Simulation summary

r²SCAN gives an ordered substitutional alloy with Si occupying 1/16 of the Cu sites in Cu in Fm-3m, #225 (charge-neutral Cu15Si supercell (Im-3m)) a mean lattice constant a (of the host's cell) of 3.577 Å.